## Rb-K-Bi compound RbK₂Bi (#187), (112̄0)-oriented surface, d_slab = 6.2 Å
r2SCAN results
electron affinity (EA): 1.77 eV

## Cs₂ThI₆ (cesium thorium iodide) (#164), (0001)-oriented surface, d_slab = 20.5 Å
HSE06 results
electron affinity (EA): 2.40 eV

## NiV2O6 (Amm2), (010) surface, 10.7 Å film
HSEsol results
electron affinity (EA): 5.98 eV

## GaSiO₃ (#162), (112̄0)-oriented surface, d_slab = 9.4 Å
vdW-DF2 results
electron affinity (EA): 4.41 eV

## LiAs (P21/c), (100) surface, 10.2 Å film
EV93 results
electron affinity (EA): 2.45 eV

## RbCrVCl₆ (rubidium chromium vanadium chloride) (#149), (112̄0)-oriented surface, d_slab = 12.4 Å
PBEsol results
electron affinity (EA): 4.75 eV

## Ce₂N₂Se (#164), (112̄0)-oriented surface, d_slab = 3.9 Å
r2SCAN results
electron affinity (EA): 3.16 eV

## Sr2ZnPAs (Cmc21), (110) surface, 16.3 Å film
optB86b-vdW results
electron affinity (EA): 2.31 eV

## TlHClBr (#8), (0 1 0)-oriented surface, d_slab = 15.0 Å
PBEsol results
electron affinity (EA): 2.58 eV

## Ba₂PN₃ (#63), (1 1 0)-oriented surface, d_slab = 5.5 Å
r2SCAN results
electron affinity (EA): 1.61 eV

## PdSeO₃ (#12), two-dimensional crystal, 1 ML
HSE06 results
electron affinity (EA): 4.05 eV

## ZrS₂IBr (#2), two-dimensional crystal, 1 ML
LDA results
electron affinity (EA): 4.67 eV